First-principles data

- rhombohedral Al₂ScYC₂O₂ [R3̄m]: DFT (r2SCAN) shear modulus of elasticity 115 GPa, elastic modulus 283 GPa
- orthorhombic Pm₂Se₃ [Pnma]: hybrid DFT (HSE06) (remark: 4f levels left out) calculated smallest valence-to-conduction band separation at the same k-point 0.93 eV
- monoclinic VHfO₄ [P2/c]: r²SCAN+U (remark: without LO-TO splitting) highest optical phonon frequency at Γ 792 cm-1
- monoclinic TaBa₃O₆ [C2/m]: r²SCAN, from the Fermi surface average plasma frequency 0.78 eV